Mo3Si in Pm-3n, randomly placed interstitial O atoms, 3.1 per 100 lattice sites by DFT (PBEsol) (remark: the interstitials may not be on their most stable site) => density 9.07 g/cm³, volume change from the perfect crystal with as many sites (uncertain by 0.5 points or more) 2.1 %
amorphous solid Ru₄₈W₁₂N₄₀, melted and then quenched by DFT (PBEsol) (remark: a learned potential made the glass) => density 10.7 g/cm³
La-doped polar orthorhombic HfO₂ (Pca2₁) with La on 6.25% of cation sites, compensating vacancies on 1.56% of O sites, and the dopants filling adjacent cation planes normal to b in turn, σ = 0, Hf₃₀La₂O₆₃ supercell by r2SCAN+rVV10 => density 10.200 g/cm³, effective polar phonon frequency 293 cm-1
ZrO₂ (tetragonal, P42/nmc) with 3.12% of the anions replaced by Se, σ = 0, Zr₃₂O₆₂Se₂ supercell by r2SCAN+rVV10 (remark: the tetragonal cell is distorted, and is tetragonal only on average) => density 6.023 g/cm³